Sr$_2$Ag$_3$InSn$_4$ (space group P$\bar{4}$m2, #115) by r²SCAN → mean interband ε2 from 800 to 2500 nm 20
Sc$_6$NiIn$_2$ (space group P$\bar{6}$2m, #189) by r²SCAN → quadrupole coupling size (In) 330 MHz, highest NQR line (In) 54.9 MHz
Na$_2$SrAg$_2$Sb$_2$ (space group R$\bar{3}$m, #166), antimony-121 Mössbauer spectra by r2SCAN+rVV10 → isomer shift against InSb (Sb) 1.57 mm/s, quadrupole coupling (Sb) 3.88 mm/s, field gradient Vzz (Sb) -8.84 ×10²¹ V/m², field gradient's asymmetry (Sb) 0.00
Sc$_3$Rh$_2$Al (space group P4/mmm, #123) by r²SCAN → unscreened plasma energy of free electrons 4.25 eV, least unscreened plasma energy over polarisations 3.47 eV, lowest plasmon 12.96 eV, plasmonic quality −ε1/ε2 at 633 nm 0.11, sunlight absorbed by an opaque piece 45 %, daylight through a 10 nm film 31 %
Np$_2$Tc$_3$Si$_4$ (space group P2$_1$/c, #14) by r²SCAN → magnetisation 0.53 T, spin polarisation at Fermi level 40 %
TiWRh6 (space group P-6m2) by r²SCAN → absorption of a small sphere in water (400 to 700 nm) 5.5 μm²/μm³, absorption of a small sphere in water (700 to 1350 nm) 3.1 μm²/μm³
Mg$_3$AgAu (space group Pm$\bar{3}$m, #221) by r²SCAN → states at the Fermi level per eV per atom of its element (Ag 4d) 0.027, states at the Fermi level per eV per atom of its element (Au 5d) 0.040
La4SiAs2 (space group I-42d) by r2SCAN+rVV10 → reflectance (450 nm) 40 %, reflectance (550 nm) 33 %, reflectance (633 nm) 34 %, reflectance (650 nm) 37 %
Ca$_4$ScTa$_3$N$_8$ (space group R$\bar{3}$m, #166) by r²SCAN → resistivity times mean free path along worst axis 21.3 ×10⁻¹⁶ Ω m²
PbCo$_2$SbO$_6$ (space group R3, #146) by r2SCAN+U → field gradient Vzz (Pb) -21.8 ×10²¹ V/m², field gradient's asymmetry (Pb) 0.00, field gradient Vzz (Sb) 7.83 ×10²¹ V/m², field gradient's asymmetry (Sb) 0.00, quadrupole coupling size (Sb) 103 MHz, highest NQR line (Sb) 30.8 MHz
RbLiReCl$_6$ (space group P$\bar{3}$1c, #163) by r2SCAN+rVV10 → electron density of states mass 13 m_e, effective density of conduction states at 300 K 1.1e+21 per cm³, distance to the next conduction band of its spin 0.00 eV, hole mass 6.6 m_e, hole density of states mass 6.4 m_e, effective density of valence states at 300 K 4.1e+20 per cm³
C14H10Cl2Cu2N4 (space group P21/c) by r2SCAN+rVV10 → quadrupole coupling size (Cl) 11.9 MHz, highest NQR line (Cl) 6.17 MHz